{"formula": "BaSrSi4", "sg": "F-43m, no. 216", "xc": "MS-PBEl", "volume [Å³/atom]": 24.8}
{"formula": "Mg2La2Pd", "sg": "I4/mmm, no. 139", "case": "-1.5% biaxial strain in the (001) plane", "xc": "r²SCAN+SOC", "volume [Å³/atom]": 27.0}